Calculated properties

underdense amorphous InGaZnO4 of density 5.53 g/cm³, hydroxyl's O at interstitial H (charge +1)
functional: r²SCAN with a full core hole
remark: such values missed their lab check; a learned potential made the glass; some sites aren't minima in HSE06; some sites include a lasting rearrangement of the glass
O K-edge XAS onset energy averaged over 16 sites (at a cross section of 0.25 Mb, broadened by 1 eV, aligned to the experimental ZnO peak): 533.56 eV
O K-edge XANES onset energy (minimum across 16 sites, 0.25 Mb cross-section criterion, 1 eV broadening, energy scale aligned with the measured ZnO peak): 532.62 eV
maximum O K-edge absorption onset over 16 sites (cross-section threshold 0.25 Mb, 1 eV broadening, calibrated to the measured ZnO peak): 534.49 eV
O K-edge NEXAFS onset scatter (1σ, N = 16 sites): 0.55 eV
O K-edge XAS centroid (528–548 eV, 1 eV broadening, calibrated to the measured ZnO peak, averaged over 16 sites): 539.47 eV
centre of gravity of the oxygen K-edge X-ray absorption from 528 to 548 eV, with 1 eV broadening and the energy scale set by the measured ZnO peak, smallest of 16 site values: 539.16 eV